| Compound | Space group | Method | Compression modulus [GPa] | measured |
|---|---|---|---|---|
| AlSb | Pa-3 | DFT-PBEsol | 54 | AlSb (zincblende, F-43m): bulk modulus 58 GPa |
| TaW6Mo | P2/m | PET-OMAD-S (machine-learned potential) | 275 | - |